Computed values

Formula & Space group & Case & Method & Remark & Cleavage energy [J/m2] \\
\hline
TaSe$_{2}$ (tantalum selenide) & P6$_{3}$/mmc, hexagonal & two-dimensional structure, 5 layers & WC & doubtful: it includes the strain energy of another functional's geometry & 0.1 \\
MoO$_{3}$-II & P2$_{1}$/m, monoclinic & two-dimensional structure, 3 layers & r2SCAN+rVV10 & - & 0.4 \\
NbW$_{2}$S$_{3}$Se$_{3}$ & Cm, monoclinic & two-dimensional structure, 2 layers & PBE+D3(BJ) & - & 0.6 \\
1T-TiSe$_{2}$ & - & two-dimensional structure, 4 layers & LDA & - & 0.3 \\